First-principles data

crystal & space group & system & functional & remark & result \\
\hline
dhcp aluminum & - & at 3 GPa & DFT-r2SCAN & - & volume change -3.020 % \\
GaTe (gallium telluride) & - & free-standing 2D crystal, on the lattice of GaSe & DFT-r2SCAN & - & average nearest-neighbor distance 2.502 Å; height difference Δz between the highest and lowest atoms 5.212 Å; average nearest-neighbor distance at the 3-coordinate Te site 2.586 Å \\
rhombohedral Ba$_3$WO$_6$ (tribarium tungstate) & R-3 & - & DFT-PBEsol & - & computed direct band gap 3.030 eV \\
monoclinic ordered CoGe$_{0.25}$Si$_{0.75}$ & P2$_1$ & +1% uniaxial strain along [001] & PET-OMat-S (machine-learned potential) & - & volume 11.3 A^3/atom \\
Sb$_2$Te$_3$ (antimony(III) telluride) & - & free-standing 2D crystal, +1% biaxial strain in its plane & PET-MAD-S 1.6 (machine-learned potential) & without LO-TO splitting & maximum zone-center phonon frequency (no LO-TO splitting) 176 cm-1 \\
orthorhombic NiCoIrMo & Pmmm & +1.5% shear strain between [100] and [001] & DFT-PBEsol & - & average nearest-neighbor distance 2.569 Å; shortest Ir–X distance (X in the first shell) 2.569 Å; longest Ir bond length in the first coordination shell 2.630 Å \\
VCoNiSi3 & R3m & +2.4% uniaxial strain along [0001] & BLYP & - & computed energy gap 0.00 eV \\
trigonal ordered Mg$_{0.5}$Cd$_{0.5}$S & P3m1 & -0.5% uniaxial strain along [1-100] & DFT-PBE & - & strain averaged over the two transverse directions 0.172 % \\
cubic NbAg$_3$S$_4$ & P-43m & - & DFT-PBE & - & bulk modulus 22 GPa \\
monoclinic RuLa$_2$LiO$_6$ & P2$_1$/c & -0.75% biaxial strain in the (100) plane & PET-OMat-S (machine-learned potential) & not the ground state & energy difference ΔE with respect to the unstrained lattice 0.808 meV/atom; direction-averaged in-plane stress σ$_{ip}$ (positive for tension) -1.372 GPa \\
ZrSi5N8 & Pm & - & PET-OMAD-S (machine-learned potential) & - & volume 11.5 A^3/atom \\
Lu2Ge2O5 & P-3m1 & at 1.5 GPa & HSE06@PBE & - & computed energy gap 1.58 eV \\
Hf2ZrSe5Te & Cm & -1.5% biaxial strain in the (100) plane & PBE+D3(BJ) & - & lattice constant a 14.13 Å; cell length b 3.688 Å; cell parameter along the c axis 8.851 Å; density ρ 7.251 g cm⁻³; average nearest-neighbor distance 2.672 Å; shortest Se–X distance (X in the first shell) 2.628 Å \\
tetragonal AlZnScC$_2$ & P-4m2 & - & GLLB-SC & - & computed direct band gap 1.802 eV \\
tetragonal Ba$_8$P$_4$OH$_2$ & I4/mmm & on the lattice of Ba8As4OH2 & PBE+D3(BJ) & - & computed direct band gap 0.653 eV \\
MgHfOs2C4 & P4mm & - & DFT-PBE & - & density ρ 10.80 g cm⁻³; average nearest-neighbor distance 1.775 Å; lattice constant a 3.645 Å; cell parameter along the c axis 7.307 Å \\
Na2PdH4 & I4/mmm & - & DFT-PBEsol & - & volume 12.9 A^3/atom \\
CsCl-type cobalt monosilicide & - & at 1.5 GPa & DFT-PBEsol & - & volume 10.4 A^3/atom \\
Ni3Au & Fm-3m & - & PW91 & - & density of states within about 0.2 eV of the Fermi energy 1.425 states/eV per atom; average Fermi velocity 2.107 10⁵ m/s; spin polarization around the Fermi energy -71.01 %; largest atomic spin magnetic moment 0.592 μB \\
trigonal NbTaCN & P3m1 & -2.4% uniaxial strain along [0001] & PET-OMat-S (machine-learned potential) & - & energy difference ΔE with respect to the unstrained lattice 14.22 meV/atom; longitudinal stress in uniaxial tension (+) or compression (−) -17.29 GPa \\
rhombohedral Li$_8$PbO$_6$ (octalithium plumbate) & R-3 & +2.25% shear strain between [1-100] and [0001] & DFT-PBEsol & - & lowest zone-centre optic mode frequency (negative when imaginary) 170.6 cm-1; orientationally averaged electronic relative permittivity ε$_r$,∞ 3.695; directionally averaged long-wavelength refractive index 1.922 \\
rhombohedral ordered ZnSn$_{0.5}$Ge$_{0.5}$O$_3$ & R3 & +1.5% biaxial strain in the (0001) plane & DFT-r2SCAN & - & hole conductivity effective mass (directional harmonic mean) 2.826 m_0; energy difference ΔE with respect to the unstrained lattice 6.017 meV/atom; direction-averaged in-plane stress σ$_{ip}$ (positive for tension) 6.081 GPa \\
hexagonal HfSiO$_4$ (hafnium silicate) & P-6m2 & - & r2SCAN+rVV10 & - & computed direct band gap 5.169 eV \\
orthorhombic ZrCoH$_3$ (zirconium cobalt hydride) & Cmcm & - & DFT-PBE & - & magnetic moment 0.14 μB per atom \\